Simulation summary

Crystal & Space group & Case & Method & Remark & Result \\
\hline
hydroxylated (101) face of α-cristobalite SiO$_{2}$ with 4.9 OH nm⁻² present as single silanols & - & band of the O-H stretch of OH bonded to Hf and Si (one mode per cell) at the reacting site before the step Hf-O-H* + SiCl4 → Hf-O-SiCl3* + HCl (earlier: HfCl4 binds at O-H and loses Cl as HCl, then H2O replaces the grafted group's Cl with OH, releasing HCl (three times)), in-plane cell area of 1.6 nm² & DFT-PBEsol & such values missed their lab check in r2SCAN+rVV10 & harmonic vibrational frequency 3541 1/cm \\
CuAl2 & I4/mcm & slip by 1/2[1-11] on (121), between atomic planes 1.17 Å apart & LDA on r²SCAN geometries & not checked against measurements & γ$_{us}$ (normal relaxation only) 1054 mJ/m² \\
surface step CH$_{3}$N(CH$_{3}$)CH$_{2}$C(CH$_{2}$)O* + O* → CH$_{3}$N(CH$_{2}$)CH$_{2}$C(CH$_{2}$)O* + OH* on the (111) face of copper & - & - & optB88-vdW//rev-vdW-DF2 & not checked against measurements & energy of reaction with all species adsorbed separately 0.22 eV \\
amorphous Si$_{3}$N$_{4}$ surface with 4.3 NH$_{2}$ nm⁻² and 4.3 NH nm⁻² & - & reaction [C4H10N]H* + HfCp(NMe2)3 → [C4H10N]Hf(C5H5)(NMe2)2* + HNMe2 (HfCp(NMe2)3 = (cyclopentadienyl)tris(dimethylamido)hafnium) at a full inhibitor layer of butylamine (bound by BuNH2 → C4H11N*; 1.7 per nm²), lateral cell area 1.16 nm², under 10 Pa of gas & transition-state theory on r²SCAN+rVV10 & not checked against measurements; an unconfirmed saddle; its edge-sharing tetrahedra may be unusually reactive; one patch of a glass that a learned potential made; other bonds change too; the slab has a lower form; with estimated vibrations & k$_{B}$ T² d ln k/dT for the reaction from the adsorbed state at 250 °C 0.91 eV; log10 of the prefactor of the reaction from the adsorbed state in s⁻¹ at 250 °C 11.9; log10 of the surface reaction rate constant relative to the adsorbed state, k in s⁻¹, T = 250 °C 3.1; log10 of the reaction probability per impingement at T = 250 °C -6.9 \\
polar orthorhombic (Pca21) ZrO$_{2}$ with Ge on 6.25% of the cation sites & - & Zr$_{30}$Ge$_{2}$O$_{64}$ SQS (one configuration), (001) film strained biaxially by -1%, collective polarization reversal with role reversal of polar and spacer layers & r²SCAN+rVV10 & not checked against measurements & ferroelectric switching energy barrier 18.5 meV per formula unit; energy of the polarization-reversed state with respect to the starting state, for a fixed dopant arrangement 0.0 meV per formula unit; P$_{s}$ along c (ΔP/2) 47.0 μC/cm2 \\
AlMe2(OiPr) adsorbed on bare Ge(100), with buckled dimers (p(2×2)) & - & coverage 0.78 per nm², intact & r²SCAN+rVV10 & this method missed its lab check; counts from the monomer, though the vapour can be largely dimers & adsorption energy (negative if bound) -2.06 eV \\
gaseous benzotriazole & - & - & B2GP-PLYP-D3(BJ)//ωB97X-D3(BJ) & not checked against measurements; more diffuse functions might bind the anion more; the ion is at best metastable & vertical detachment energy of the anion -0.14 eV \\
Si(100)-(2×1):H with one H per dimer atom & - & MoO2Cl2 adsorbed on a full inhibitor layer of butylphosphonic acid (bound by BuPO3H2 + H* → PC4H10O3* + H2; 5.1 per nm²), less one molecule per cell,, A = 1.18 nm² per cell & HSE06-D3(BJ)//r²SCAN+rVV10 & not checked against measurements; includes a rearrangement of the surface & E$_{ads}$ of the molecule (negative = bound) -0.97 eV \\